Simulation summary

Task: estimate the DFT (r2SCAN) result for Cu4InGe (F-43m).
Answer: shear modulus 39.2 GPa, Young's modulus 106 GPa, Poisson ratio 0.35, density 8.61 g/cm³, hydrostatic bulk modulus 118 GPa and universal anisotropy index 0.64

Q: What does hybrid DFT (HSE06) give for InLaFr<sub>2</sub>Br<sub>6</sub> (Fm-3m, No. 225)?
A: The computed band gap is 3.31 eV.

Task: estimate the hybrid DFT (HSE06) result for Mo<sub>2</sub>InCuO<sub>8</sub> (C2/c, No. 15).
Answer: computed least direct gap 1.30 eV and computed band gap with spin-orbit coupling 1.19 eV

Q: What does r2SCAN+rVV10 give for Sr<sub>8</sub>As<sub>5</sub>Te (I-4, No. 82)?
A: The electrons per atom (filled shells, As 4s) is 1.8, the band centre from the Fermi level (filled shells, As 4s) is -8.98 eV, the electrons per atom (filled shells, As 4p) is 4.9, the band centre from the Fermi level (filled shells, As 4p) is -0.84 eV, the electrons per atom (filled shells, Te 5s) is 1.8 and the band centre from the Fermi level (filled shells, Te 5s) is -10.69 eV.

Task: estimate the r2SCAN+rVV10 result for NpH<sub>3</sub>F<sub>9</sub> (Cc, No. 9).
Answer: computed least direct gap 2.33 eV and computed band gap with spin-orbit coupling 1.96 eV

Task: estimate the DFT (r2SCAN) result for PdMo<sub>3</sub>Ti<sub>4</sub> (Pmmm, No. 47).
Answer: mean Bader basin volume (Ti) 10.4 Å³, mean Bader basin volume (Mo) 20.8 Å³ and mean Bader basin volume (Pd) 21.1 Å³

Task: estimate the r2SCAN+U+rVV10 result for NiSb<sub>2</sub>F<sub>8</sub>·6H<sub>2</sub>O (P2<sub>1</sub>/c, No. 14).
Answer: nearest neighbours (O–H) 0.98 Å, nearest neighbours (H–F) 1.64 Å, nearest neighbours (Sb–F) 1.94 Å and nearest neighbours (Ni–O) 2.05 Å

Q: What does DFT (r2SCAN) give for AuCu<sub>4</sub>Pd (P2<sub>1</sub>/m, No. 11)?
A: The energy of formation is -0.06 eV per atom.

Q: What does DFT (r2SCAN) give for Cu<sub>4</sub>Rh<sub>2</sub>Ca (I4/mmm, No. 139)?
A: The interband ε2 (3 eV) is 13 and the interband ε2 (5 eV) is 5.8.

Q: What does DFT (r2SCAN) give for LaCo4Si4 (I4/m)?
A: The electrons per atom (filled shells, Si 3p) is 2.8 and the band centre from the Fermi level (filled shells, Si 3p) is -4.28 eV.

Task: estimate the DFT (r2SCAN) result for NiCoYSi<sub>2</sub> (I-4m2, No. 119).
Answer: site moments (Co) 1.07 μB and site moments (Ni) 0.29 μB

Q: What does r2SCAN+U+rVV10 give for VAgCs<sub>2</sub>Cl<sub>6</sub> (C2/m, No. 12)?
A: The hole mass (along b) is 7.0 m_e and the hole mass (along a) is 14 m_e.

Q: What does DFT (r2SCAN) give for AlMn<sub>8</sub>Ta<sub>3</sub> (P3m1, No. 156)?
A: The bulk modulus is 126 GPa.

Task: estimate the r2SCAN+rVV10 result for Zn<sub>2</sub>Au<sub>4</sub>Sr<sub>2</sub>Ba<sub>3</sub> (P-3m1, No. 164).
Answer: interband ε2 (3 eV) 2.9 and interband ε2 (5 eV) 5.0

Q: What does DFT (r2SCAN) give for Ta<sub>2</sub>AgBa<sub>3</sub>O<sub>9</sub> (C2/m, No. 12)?
A: The electrons per atom (filled shells, Ag 4d) is 9.4, the band centre from the valence band top (filled shells, Ag 4d) is -3.22 eV, the electrons per atom (filled shells, Ba 5p) is 5.9, the band centre from the valence band top (filled shells, Ba 5p) is -11.33 eV, the electrons per atom (filled shells, Ta 5d) is 2.4 and the band centre from the valence band top (filled shells, Ta 5d) is -4.10 eV.

Q: What does DFT (r2SCAN) give for NbSb2 (I4/mcm)?
A: The resistivity times mean free path along worst axis is 19.8 ×10⁻¹⁶ Ω m².

Task: estimate the DFT (r2SCAN) result for Sc2Pt9Sb (P4/mmm).
Answer: states at the Fermi level 0.50 per eV per atom

Task: estimate the DFT (r2SCAN) result for GaIr<sub>4</sub>MgSc<sub>2</sub> (P4/mmm, No. 123).
Answer: states at Fermi level with spin-orbit coupling 0.28 per eV per atom

Q: What does DFT (r2SCAN) give for FeScSi (I4/mmm, No. 139)?
A: The unscreened plasma energy of free electrons is 3.21 eV, the lowest plasmon is 17.14 eV, the plasmonic quality −ε1/ε2 at 633 nm is 0.05, the sunlight absorbed by an opaque piece is 47 %, the daylight through a 10 nm film is 32 % and the width of hyperbolic range is 0.00 eV.

Task: estimate the DFT (r2SCAN) result for ScIn(AsO₄)₂ (I4̄m2, no. 119).
Answer: mean Bader basin volume (Sc) 8.3 Å³, mean Bader basin volume (In) 10.7 Å³, mean Bader basin volume (As) 7.6 Å³ and mean Bader basin volume (O) 13.4 Å³

Q: What does r2SCAN+U give for MoCoF<sub>6</sub> (R-3, No. 148)?
A: The Curie temperature is 61 K, the mean field temperature is 84 K, the Curie Weiss temperature is -78 K, the magnon bandwidth is 22 meV, the spin wave stiffness is 202 meV Å² and the exchange stiffness is 0.76 pJ/m.

Q: What does DFT (r2SCAN) give for Ti6GeSb2 (P-62m)?
A: The electrons per atom (filled shells, Sb 5s) is 1.5, the band centre from the Fermi level (filled shells, Sb 5s) is -10.66 eV, the electrons per atom (filled shells, Sb 5p) is 3.8 and the band centre from the Fermi level (filled shells, Sb 5p) is -4.02 eV.

Task: estimate the DFT (r2SCAN) result for BaMg3Rh (Pm-3m).
Answer: volume 27.0 Å³ per atom

Task: estimate the r2SCAN+rVV10 result for NbRbSBr<sub>4</sub> (C2, No. 5).
Answer: mean electron mass 1.70 electron masses